Crystal & Symmetry & System & Method & Remark & Result & measured \\
\hline
ordered Sn₀.₅Si₀.₅C₃ & Amm2, #38 & +2% axial strain along [010] at fixed cross-section & rev-vdW-DF2 & - & refractive index at a wavelength of 193 nm 1.228; extinction coefficient κ (λ = 193 nm) 1.065 & - \\
IrCa₃O₆ & Fm-3m, #225 & - & r²SCAN & - & refractive index at a wavelength of 193 nm 3.242; extinction coefficient κ (λ = 193 nm) 0.980 & - \\
TiRb₂ClBr₅ & I4mm, #107 & - & GGA-PBEsol & - & refractive index at a wavelength of 193 nm 1.871; extinction coefficient κ (λ = 193 nm) 0.414; direction-averaged n(0) 2.050 & - \\
SbInO3 & Cm & - & GGA-PBEsol & doubtful: it relaxed to a cell whose proportions differ from the given one's by over 8% & refractive index at a wavelength of 193 nm 1.739; extinction coefficient κ (λ = 193 nm) 1.347; direction-averaged n(0) 2.119 & - \\
ordered Cs₂GeCl₂I₀.₅Br₁.₅ & Amm2, #38 & - & HSE & - & refractive index at a wavelength of 193 nm 1.598 & - \\
alpha-TeO2 & P41212 & +3% biaxial strain in the (001) plane & HSE & doubtful: two programs disagree under PBEsol & refractive index at a wavelength of 193 nm 1.865; extinction coefficient κ (λ = 193 nm) 1.240 & unstrained TeO2 (P41212): refractive index 2.35 \\
SnPdCuAu & Ama2, #40 & - & GGA-PBEsol & doubtful: two programs disagree under PBEsol & refractive index at a wavelength of 193 nm 1.427 & - \\